Task: estimate the r2SCAN result for SnAg$_{2}$BaSe$_{3}$Te [P1, no. 1] (-3% biaxial strain parallel to (001)).
Answer: maximum distance from Te to its first-shell neighbors 3.029 Å and out-of-plane strain normal to (001) 2.214 %

Q: What does HSE06 give for monoclinic Cu4 Ge2 S1 Se4 Te1 [Cm, no. 8] (-3% (010) biaxial strain)?
A: The maximum distance from Te to its first-shell neighbors is 2.603 Å and the out-of-plane strain normal to (010) is 2.444 %.

Q: What does PBEsol give for Hg$_{2}$Pb$_{3}$S$_{2}$Te$_{3}$ [Cm, no. 8] (-1.6% uniaxial strain parallel to [010])?
A: The maximum distance from Te to its first-shell neighbors is 3.253 Å and the average lateral strain is 0.567 %.

Q: What does r2SCAN give for Cu3AgPb2Te6 [P1] (+3% uniaxial strain along [001]) (remark: doubtful)?
A: The maximum distance from Te to its first-shell neighbors is 3.019 Å.

Task: estimate the r2SCAN result for BiSb$_{3}$S$_{3}$Te$_{3}$ [Imm2, no. 44].
Answer: maximum distance from Te to its first-shell neighbors 3.585 Å

Q: What does HSE06 give for Ag$_{2}$GeS$_{2}$Te [Imm2, no. 44]?
A: The maximum distance from Te to its first-shell neighbors is 2.850 Å.

Q: What does r2SCAN+rVV10 give for VMo$_{3}$Se$_{4}$Te$_{4}$ [Pm, no. 6] (-4.5% uniaxial strain parallel to [010])?
A: The maximum distance from Te to its first-shell neighbors is 2.742 Å and the average lateral strain is 1.151 %.

Q: What does HSE06 give for IrAsTe [Pca2$_{1}$, no. 29] (-0.75% uniaxial strain parallel to [010])?
A: The maximum distance from Te to its first-shell neighbors is 2.639 Å and the average lateral strain is 0.128 %.

Task: estimate the HSE06 result for Rb2Cu2STe [Amm2] (-1.5% uniaxial strain along [010]).
Answer: maximum distance from Te to its first-shell neighbors 2.453 Å

Q: What does r2SCAN give for ordered Ir$_{2}$Te$_{1.25}$S$_{1.75}$ [P1, no. 1] (+2.4% biaxial strain parallel to (001))?
A: The maximum distance from Te to its first-shell neighbors is 2.655 Å and the out-of-plane strain normal to (001) is -1.376 %.

Task: estimate the r2SCAN result for ordered SnS$_{0.75}$Te$_{0.25}$ [Cmmm, no. 65] (at 4 GPa).
Answer: maximum distance from Te to its first-shell neighbors 3.022 Å and (V − V$_{0}$)/V$_{0}$ -6.442 %

Task: estimate the HSE06 result for Ag$_{2}$GeSiTe$_{4}$ [Fmm2, no. 42] (-2% uniaxial strain parallel to [001]).
Answer: maximum distance from Te to its first-shell neighbors 2.915 Å

Q: What does r2SCAN+D3(BJ) give for Ta$_{2}$Te$_{3}$ [C2/m, no. 12] (-0.5% uniaxial strain parallel to [010])?
A: The maximum distance from Te to its first-shell neighbors is 2.888 Å and the average lateral strain is 0.114 %.

Task: estimate the r2SCAN+D3(BJ) result for As$_{2}$Te$_{5}$ [C2/m, no. 12] (+2% biaxial strain parallel to (100)).
Answer: maximum distance from Te to its first-shell neighbors 3.011 Å

Q: What does r2SCAN give for Bi$_{5}$As$_{4}$Te [Immm, no. 71]?
A: The maximum distance from Te to its first-shell neighbors is 3.296 Å.

Task: estimate the PBEsol result for Ag$_{4}$TeSe$_{2}$ [P1, no. 1] (+2% uniaxial strain parallel to [100]).
Answer: maximum distance from Te to its first-shell neighbors 2.949 Å and average lateral strain -0.884 %

Task: estimate the HSE06 result for Al3Ga3S6TeSe2 [Cm] (+2% biaxial strain in the (001) plane).
Answer: maximum distance from Te to its first-shell neighbors 2.528 Å and out-of-plane strain normal to (001) -1.323 %

Task: estimate the r2SCAN+rVV10 result for Ge$_{2}$TeSe$_{6}$ [C2/m, no. 12] (+1.6% biaxial strain parallel to (010)).
Answer: maximum distance from Te to its first-shell neighbors 2.805 Å and out-of-plane strain normal to (010) -0.678 %

Task: estimate the r2SCAN result for Zn$_{2}$Hg$_{4}$CdBeTe$_{8}$ [Cm, no. 8] (at 4 GPa).
Answer: maximum distance from Te to its first-shell neighbors 2.802 Å and (V − V$_{0}$)/V$_{0}$ -7.597 %

Task: estimate the r2SCAN result for Sn2Pb2GeSTe4 [Imm2] (-1% biaxial strain in the (001) plane).
Answer: maximum distance from Te to its first-shell neighbors 3.477 Å and out-of-plane strain normal to (001) 0.107 %

Q: What does r2SCAN give for AgTeS$_{2}$ [Pmn2$_{1}$, no. 31] (at 2 GPa)?
A: The maximum distance from Te to its first-shell neighbors is 2.375 Å and the (V − V$_{0}$)/V$_{0}$ is -6.102 %.

Q: What does r2SCAN give for CdPb$_{4}$S$_{2}$Te$_{3}$ [Cm, no. 8] (at 2 GPa)?
A: The maximum distance from Te to its first-shell neighbors is 3.749 Å and the (V − V$_{0}$)/V$_{0}$ is -4.821 %.

Q: What does r2SCAN give for Hg8SeTe7 [Pmm2]?
A: The maximum distance from Te to its first-shell neighbors is 2.858 Å.

Task: estimate the r2SCAN result for ZnSn$_{2}$PbTe$_{4}$ [Pmm2, no. 25] (at 1 GPa).
Answer: maximum distance from Te to its first-shell neighbors 3.367 Å and (V − V$_{0}$)/V$_{0}$ -3.381 %